Computed values

orthorhombic C14H14MnN4O4 (space group Iba2) by r2SCAN+rVV10 -> CBM effective mass 5.50 m0